Simulation summary

Compound; Symmetry; Case; Functional; Remark; A_iso(¹⁷⁷Hf) [MHz]; Axial part (A∥ − A_iso)/2 of the ¹⁷⁷Hf hyperfine tensor [MHz]
baddeleyite-type hafnium oxide; -; pair made of substitutional F on the O site and the O vacancy (F(O)–V(O)), charge 0, spin 1/2, on the O site with 4 Hf at a mean 2.20 Å and the O site with 3 Hf at a mean 2.08 Å, about C1 symmetry, nucleus: Hf with 6 O at 2.03 to 2.28 Å, 3.28 Å from the atom with the most spin; DFT-HSE06; "hardly checked against measurements for such a metal; the orbital term is left out, and may be large; the isotropic part lacks core polarization"; -4.62; -2.77
ordered Hf0.5Zr0.5O2; Pc, no. 7; substitutional Ga on the Hf site (Ga(Hf)), polar orthorhombic phase, Hf and Zr in alternate (001) planes, charge 0, spin 1/2, about C1 symmetry, nucleus: Hf with 7 O at 2.03 to 2.28 Å, 3.77 Å from the atom with the most spin; DD-PBE0 on HSE06 geometries; "a lower, rearranged state exists; the isotropic part lacks core polarization"; -3.13; 0.08